LiOsCa2O6 in Fm-3m by rVV10 → DOS within ~0.2 eV of EF 0.428 states/eV per atom
B2 MnPd in Pm3̄m, cubic by DFT (r2SCAN) (remark: not the ground state) → DOS within ~0.2 eV of EF 0.508 states/eV per atom, spin polarization near EF -46.08 %, largest local spin magnetic moment μ_spin 4.142 Bohr magnetons [measured: MnPd (P4/mmm): ordered moment 4.4 μB (for Mn, neutron diffraction)]
monoclinic PtPd₂NiSi₄ in Pm, monoclinic, (001) plane strained biaxially by -1% by DFT (PBEsol) → DOS within ~0.2 eV of EF 0.288 states/eV per atom
zinc-blende FeN in F-43m, +1% biaxial strain in the (001) plane by DFT (r2SCAN) → DOS within ~0.2 eV of EF 0.554 states/eV per atom, average electron speed at the Fermi level 4.035 10⁵ m/s, E(ε) − E(0) 1.858 meV per atom, average in-plane stress (tensile positive) 3.044 GPa
TaW in Cmm2 by DFT (PBE) → DOS within ~0.2 eV of EF 0.724 states/eV per atom
monoclinic SnGeSe₄ in P2/m, monoclinic, (100) plane strained biaxially by -3% by DFT-LDA (remark: doubtful) → DOS within ~0.2 eV of EF 0.216 states/eV per atom, E(ε) − E(0) 15.47 meV per atom
hexagonal WNbS₂Te₂ in P6̄m2, hexagonal by rev-vdW-DF2 → DOS within ~0.2 eV of EF 0.776 states/eV per atom
orthorhombic Sr₂Ru₂N₃F₃ in Fmm2, orthorhombic by SCAN → DOS within ~0.2 eV of EF 0.170 states/eV per atom